DFT results

1. fcc Ni, spin polarisation off: GGA-PBE E − E(FM start) 58.67 meV per Ni atom